When hexagonal Mg2AsI [P63mc, #186] is calculated with DFT (r2SCAN), the electron effective mass is 0.48 mₑ.
We ran r2SCAN+rVV10 on Tl2TeS2 [Cmc21] and found that its magnetic moment is 0.00 Bohr magnetons per atom.
We ran DFT (r2SCAN) on orthorhombic Ca3La(BO3)3 [Ama2, #40] and found that its magnetic moment is 0.00 Bohr magnetons per atom.
We ran DFT (PBEsol) on rhombohedral KCu4As2 [R-3m, #166] and found that its average volume per atom is 17.5 Å3/atom.
When tetragonal CaPo6Te2 [P4/nmm, #129] is calculated with DFT (r2SCAN), the density ρ is 7.92 g/cm³, the formation energy with respect to competing phases is 58 meV atom⁻¹, the cohesive energy Ec is 2.57 eV per atom and the total density of states (TDOS) at EF is 0.32 per eV per atom.
When cubic Pb2ScTaO6 [Fm-3m] is calculated with r2SCAN+rVV10, the enthalpy of formation is -2.63 eV per atom.
We ran r2SCAN+rVV10 on orthorhombic GaTeI [Pnnm, #58] and found that its average volume per atom is 34.7 Å3/atom.
When orthorhombic BaSn [Cmcm, #63] is calculated with anisotropic Eliashberg theory in PBEsol, the critical temperature within the anisotropic Migdal–Eliashberg formalism is 0.0 K.
When cubic ThTl3 [Pm-3m, #221] is calculated with DFT (r2SCAN), the resistivity ρ at 300 K is 12.5 μΩ·cm.
When cubic Zr2MoRu [Fm-3m, #225] is calculated with DFT (LDA), the magnetic moment is 0.00 Bohr magnetons per atom.
When hexagonal Nb4AlGeC2 [P-6m2, #187] is calculated with DFT (r2SCAN), the average volume per atom is 14.4 Å3/atom.
We ran Boltzmann equation in r2SCAN+rVV10 on PdSO3 [P21/m] and found that its r2SCAN BTE lattice thermal conductivity at 300 K, averaged over x, y and z is 5.57 W/(m·K), its worst-direction phonon thermal conductivity kph at 300 K (Boltzmann transport, r2SCAN) is 1.22 W/(m·K), its fractional contribution of intermode tunnelling to κph at T = 300 K from the phonon Boltzmann equation in r2SCAN is 5 %, its mode-averaged phonon linewidth normalized by frequency at 300 K in r2SCAN with van der Waals corrections is 2.7 % and its r2SCAN+rVV10 anisotropy ratio (max/min) of the lattice thermal conductivity at 300 K is 7.7.